When an N atom (in C6H18N3Sn; bonded to 2 C and Sn) of the adsorbed product of the step O-H* + Sn(NMe2)4 → O-Sn(NMe2)3* + HNMe2 on hydroxylated monoclinic HfO2(-111), with 2.3 terminal OH and 2.3 bridging OH per nm² (coverage 0.76 per nm²) is calculated with PBEsol ΔSCF on r2SCAN+rVV10 geometries (remark: not checked against measurements; the product may have lower forms), the XPS chemical shift of N 1s relative to nitrogen bonded to 2 C and Sn in gaseous tetrakis(dimethylamino)tin is -0.47 eV.